formula, space group, case, theory, result, lab value
Ag2BiIO6, R3, -, AFQMC on the volume (with the RPA's size correction), AFQMC equilibrium volume 14.27 Å3/atom; relative AFQMC correction to the equilibrium volume 4.3 %, -
cubic K2LiMnH6, "Fm-3m, cubic", -, DFT (r2SCAN), E_f -0.24 eV/atom, -
tetragonal HfTiC, "P4/mmm, tetragonal", -, DFT (r2SCAN), shear elastic modulus 127 GPa; elastic modulus (E) 310 GPa, -
tetragonal Ti3Mn4Al, "P4/mmm, tetragonal", "double counting: fixed, bands: pbesol, kelvin: 600", "PBEsol+DMFT at 600 K with a fixed double counting, paramagnetic", paramagnetic DMFT band gap 0.0 eV; mass renormalisation factor within DMFT 2.42; electronic specific heat coefficient γ per formula unit from dynamical mean-field theory 79.6 mJ/(mol K²); largest long-lived local moment along one axis in paramagnetic DMFT 1.33 Bohr magnetons; largest equal-time local moment ⟨m_z²⟩^(1/2) from dynamical mean-field theory (DMFT) 2.35 Bohr magnetons, -
rhombohedral Bi2HgB8N8, "R-3m, rhombohedral", -, hybrid DFT (HSE06), calculated band gap 0.00 eV, -
monoclinic Cs4BiCu6SbF22, "Cm, monoclinic", -, hybrid DFT (HSE06), cell volume per atom 17.7 Å3/atom, -
Sc2Sn3N4, R-3m, -, r2SCAN+rVV10, magnetic moment per atom 0.00 Bohr magnetons per atom, -
tetragonal CoV2O4, "I4_1/amd, tetragonal", start: HSE06, spin-polarised G0W0@HSE06, height of the lowest empty d state above the conduction band bottom from one-shot GW on top of HSE06 0.00 eV, -
monoclinic ScGeIF5, "Cm, monoclinic", -, hybrid DFT (HSE06), calculated band gap 3.04 eV, -
(001) tetragonal MoNi surface, "P4/nmm, tetragonal", spin-restricted, DFT (r2SCAN), work function φ 4.25 eV, -
triclinic CuPt3CrS5, "P-1, triclinic", -, r2SCAN+rVV10, D_calc 8.14 g/cm³; energy relative to the most stable decomposition products 36 meV per atom; cohesive energy 4.76 eV/atom; density of states at the Fermi energy 0.12 per eV per atom, -
monoclinic Na2HfS3, "C2/c, monoclinic", -, r2SCANh, E_f -1.75 eV/atom, -
Sn, Pm-3m, -, DFT (r2SCAN), calculated band gap 0.00 eV, "Sn (α (gray tin), Fd-3m): band gap 0.0 eV (zero-gap)"
orthorhombic SiP, Cmc21, -, diffusion Monte Carlo on cohesion (with LDA's fixed nodes), E_coh (DMC) 4.17 eV/atom, -
tetragonal Cu2GeO4, "I4_1/a, tetragonal", -, r2SCAN+U, D_calc 5.35 g/cm³; energy relative to the most stable decomposition products 125 meV per atom, -
hexagonal bismuth trioxide, "P6_2, hexagonal", -, DFT (r2SCAN), magnetic moment per atom 0.00 Bohr magnetons per atom, -